DFT results

Sn2Si3C2Ge3 (P1), neutral Si vacancy (site 3 of 3), 30-atom cell | r2SCAN | density of states within about 0.4 eV of the Fermi level: 0.104 states/eV per atom
Sn6C5Ge (P3m1, trigonal), substitutional N on the C site (site 2 of 5), dopant: N, 6.67% | rev-vdW-DF2 (remark: doubtful: the average over energy may be far from the value at the Fermi level itself, and can even change the other way) | density of states within about 0.4 eV of the Fermi level: 0.222 states/eV per atom
Cs4Au7Sn2 (R-3m, rhombohedral) | PBEsol+D3(BJ) | density of states within about 0.4 eV of the Fermi level: 0.269 states/eV per atom
W7Mo (C2/m), neutral Mo vacancy, 32-atom cell | PBEsol | density of states within about 0.4 eV of the Fermi level: 0.504 states/eV per atom
In6GaSb7 (R3m) | LDA (remark: doubtful) | density of states within about 0.4 eV of the Fermi level: 0.060 states/eV per atom
A15 niobium-germanium, substitutional W on the Nb site, site fraction 1/24 | PBE (remark: doubtful) | density of states within about 0.4 eV of the Fermi level: 0.975 states/eV per atom
VWO4 (Pc, monoclinic) | WC | density of states within about 0.4 eV of the Fermi level: 0.431 states/eV per atom | spin polarisation near the Fermi level: 11.67 % | largest spin moment on one atom: 1.305 μB
Ti2CN (R-3m), neutral N-on-C antisite, 28-atom cell | PBEsol | density of states within about 0.4 eV of the Fermi level: 0.323 states/eV per atom
HfZr2N3 (I4/mmm, tetragonal) | LDA | density of states within about 0.4 eV of the Fermi level: 0.325 states/eV per atom
MoNbS2Se2 (P-6m2, hexagonal), substitutional Cl on the Se site, dopant: Cl, 12.5% | GFN1-xTB (tight binding) | density of states within about 0.4 eV of the Fermi level: 0.455 states/eV per atom
Ru4Pb4O13 (I-4m2, tetragonal) | PBEsol | density of states within about 0.4 eV of the Fermi level: 0.538 states/eV per atom
Sn2Pt2SSe7 (P3m1, trigonal), neutral Se self-interstitial, periodic cell with 36 atoms | PBE+D3(BJ) | density of states within about 0.4 eV of the Fermi level: 0.288 states/eV per atom